First-principles data

amorphous oxide with a metal composition of In:Ga:Zn = 4:2:3, O atom (neighbours Ga at 1.92 Å (which has 4 O), Zn at 1.96 Å (3 O), Zn at 2.00 Å (4 O), Zn at 2.13 Å (4 O); 2.62 Å from the defect) at an O vacancy holding one H (charge +1; as H on metal; the missing O was bonded to 2 In and 2 Zn; nearest metals In at 2.0 Å, Zn at 2.2 Å, In at 2.3 Å, Zn at 2.6 Å and In at 3.4 Å); DFT-r2SCAN (remark: such values missed their lab check; a learned potential made the glass); oxygen-17 quadrupolar coupling C_Q 1.76 MHz; quadrupolar asymmetry parameter ηQ 0.61